DFT results

LDA run on PuGa (space group R-3m) (remark: not the ground state; doubtful: it relaxed to a cell whose proportions differ from the given one's by over 8%) finished: min. optical phonon freq. at Γ (imag. as negative) = 91.96 1/cm
HSE06+D3 run on xenon difluoride (space group I4/mmm) finished: theoretical energy band gap = 4.78 eV
r²SCAN run on Cd6ZnS2Se5 (space group R3m), (0001) biaxial strain, ε = -1.2% finished: lattice strain Δd/d0 of the (0001) planes = 1.041 %
Hartree-Fock run on Pb7SnSe8 (space group Fm-3m), in the unit cell of Pb7SnS8 finished: theoretical minimum direct band gap = 4.015 eV
LDA run on SrPdBr6 (space group R-3), +2% uniaxial deformation along [1-100] finished: theoretical energy band gap = 0.57 eV
PBEsol run on Co8PtIr (space group P3m1) finished: atomic volume = 11.5 Å3/atom
PBEsol run on Ti5MoRh4 (space group P4/mmm) finished: atomic volume = 14.6 Å3/atom
SG4 run on La4GeP2Se (space group P2/m) finished: electronic DOS in a window of about ±0.4 eV centered on the Fermi energy = 0.345 states/eV per atom
r²SCAN run on Cu3Sn2Sb (space group P4/mmm) finished: a-axis lattice constant = 3.143 Å, unit-cell parameter c = 11.31 Å, theoretical density = 8.168 g/cm^3, mean distance to the closest neighbouring atom = 2.910 Å
r²SCAN run on LiMnSbO (space group Pmma), on the lattice of LiMnAsO finished: mean distance to the closest neighbouring atom = 2.018 Å, mean distance d_avg of the 15 nearest atoms from the Sb site = 3.013 Å
r²SCAN run on NiMg3 (space group Pm-3m) finished: elastic stiffness constant C44 = 60.05 GPa, ν_VRH = 0.282, longitudinal acoustic velocity (polycrystalline average) = 5.770 km/s, polycrystalline shear wave velocity = 3.178 km/s, Debye temperature from elastic wave velocities = 407.7 K
PBEsol run on YPdAu4 (space group F-43m) finished: ΔHf = -0.48 eV atom⁻¹